beta-InGaO3: theory against experiment

Band gap: expt.: 3.3 eV (β-Ga2O3 type, approximate) | calculated: DFT-PBE 1.51 eV; DFT-PBEsol 1.60 eV; mBJ 3.25 eV; r2SCANh 3.21 eV; hybrid DFT (HSE06) 3.44 eV; PBE+D3(BJ) 1.60 eV; PBEsol+D3 1.50 eV; revPBE+D3(BJ) 1.50 eV; rev-vdW-DF2 1.62 eV; DFT (LDA) 1.50 eV; G0W0 with spin-orbit coupling 3.98 eV; DFT (r2SCAN) 2.31 eV; SCAN 2.25 eV; DD-RSH-CAM with spin-orbit coupling 4.80 eV